Computed values

We ran rev-vdW-DF2 on AuPS2 in Pm (remark: doubtful) and found that its hole effective mass (harmonic mean over directions) is 0.848 m₀.

We ran rVV10 on C6H10ClNPbS2 in P-1 (remark: doubtful: it relaxed to a cell whose proportions differ from the given one's by over 8%) and found that its hole effective mass (harmonic mean over directions) is 2.511 m₀, its Voigt–Reuss–Hill shear modulus is 6.23 GPa, its modulus of elasticity (Hill average) is 16.13 GPa, its VRH Poisson's ratio is 0.295 and its vL (polycrystal) is 2.798 km/s.